crystal  symmetry  system  functional  remark  energy shift per interstitial if initialised instead on the learned-potential site [eV]  energy difference per interstitial atom for the alternative start near sites of Co, those atoms displaced between the sites [eV]
cobalt disilicide  #225  random distribution of interstitial carbon, 12.1 per 100 lattice sites, begun on the site that a DFT search chose, begun with parallel moments  PBEsol  the interstitials may not be on their most stable site; many defects may have changed form on relaxing; some light atoms bonded to each other; not fully relaxed  0.20  0.28